Calculated properties

r2SCAN+D3(BJ) predicts that In2TlAl2Sb5 (Imm2) (at 3 GPa) has a V/N of 31 Å^3/atom.

In experiments on Au (fcc, Fm-3m), the bulk modulus is 180 GPa. PET-OMAD-S (machine-learned potential) predicts that hcp Au (P63/mmc) has a K0 of 161 GPa.